Compound; Space group; Theory; Result
InS; C2/m; r²SCAN+rVV10; shortest In–S distance 2.55 angstrom
C₁₄H₂₀N₂O₁₀; P1̄, triclinic; r²SCAN+rVV10; "shortest H–O distance 0.97 angstrom; shortest C–H distance 1.08 angstrom; shortest C–O distance 1.23 angstrom; shortest C–N distance 1.39 angstrom"
Ir₅Pd intermetallic; Cmmm, orthorhombic; r2SCAN; "nearest-neighbour Ir–Ir distance 2.65 angstrom; shortest Ir–Pd distance 2.72 angstrom"
ScHfN; P3m1; r2SCAN; "shortest Hf–N distance 2.23 angstrom; shortest Sc–N distance 2.23 angstrom"
Zr₂V₃Mo intermetallic; R3̄m, rhombohedral; r2SCAN; "shortest V–Mo distance 2.57 angstrom; shortest Zr–V distance 2.98 angstrom"
NaCa₂InCl₈ (sodium calcium indium chloride); P2/m, monoclinic; r²SCAN+rVV10; "shortest In–Cl distance 2.51 angstrom; shortest Ca–Cl distance 2.66 angstrom; shortest Na–Cl distance 2.68 angstrom"
K₃Y(BO₃)₂; P3̄m1, trigonal; r2SCAN; "shortest B–O distance 1.38 angstrom; shortest Y–O distance 2.27 angstrom; shortest K–O distance 2.72 angstrom"
Mg₄RhPd₂Ag intermetallic; R3̄m, rhombohedral; r2SCAN; "shortest Mg–Rh distance 2.65 angstrom; shortest Mg–Pd distance 2.70 angstrom; shortest Mg–Ag distance 2.78 angstrom"